r2SCAN run on Zr2GeSiO8 (P2/m, monoclinic) finished: volume = 10.7 Å³ per atom
PBE run on CeNi2SiGe (I4mm, tetragonal) finished: volume = 16.1 Å³ per atom